DFT results

We ran PET-OMAD-S (machine-learned potential) on a neutral scandium vacancy (next to 2 B, 2 Br and 2 Cl) in Sc4BBrCl4 (space group C2/m, no. 12) (relative to the pure elements, supercell of 30 atoms) and found that its defect formation enthalpy ΔH_f is 3.1 eV.
We ran MACE-MPA-0 (machine-learned potential) on a neutral antimony vacancy in CsRbAgSb (space group P2_1/m, no. 11) (relative to the pure elements, supercell of 32 atoms) and found that its defect formation enthalpy ΔH_f is 2.4 eV.
When a neutral sulfur antisite on the tungsten site in a sheet of WMoS3Se (relative to the pure elements, supercell of 36 atoms) is calculated with r²SCAN+SOC (remark: doubtful: it includes the strain energy of another functional's geometry), the defect formation enthalpy ΔH_f is 6.1 eV.
We ran DFT-HSE06 on neutral oxygen in an interstitial position in Li2CrCl4 (space group C2/c, no. 15) (relative to the pure elements, supercell of 28 atoms) (remark: not the ground state; doubtful: it includes the strain energy of another functional's geometry) and found that its defect formation enthalpy ΔH_f is 0.5 eV.
We ran DFT-PBEsol on a neutral indium antisite on the aluminum site (site 1 of 2) in ordered In0.2Al0.8N (space group Imm2, no. 44) (relative to the pure elements, supercell of 50 atoms) and found that its defect formation enthalpy ΔH_f is 3.4 eV.
We ran DFT-PBEsol on a neutral Ge-on-N antisite in Ta3GeN (space group Cmcm) (30-atom cell, from the pure elements) and found that its defect formation enthalpy ΔH_f is 5.6 eV.
When a neutral magnesium antisite on the titanium site in MgTi2Pt2 (space group P4/mbm, no. 127) (relative to the pure elements, supercell of 30 atoms) is calculated with DFT-PBEsol, the defect formation enthalpy ΔH_f is 0.6 eV.
When a neutral magnesium antisite on the platinum site (site 3 of 5) in Mg3Pt12Ge (space group P4/mmm, no. 123) (relative to the pure elements, supercell of 32 atoms) is calculated with optPBE-vdW (remark: doubtful: it includes the strain energy of another functional's geometry), the defect formation enthalpy ΔH_f is -0.7 eV.